First-principles data

r2SCAN with HSE06 band edges predicts that v_Ga in orthorhombic Ir2Ga4In12O15 (Pnn2) (4c (0.22, 0.75, 0.49)) (remark: further charges may be stable; By its imaginary polar vibration the perfect crystal would distort at 0 K, and these numbers are for the undistorted form) has a (-/2-) defect level above the top of the valence band of 0.40 eV, a (-/2-) defect level below the bottom of the conduction band of 1.99 eV, a (2-/3-) defect level above the top of the valence band of 0.60 eV and a (2-/3-) defect level below the bottom of the conduction band of 1.79 eV.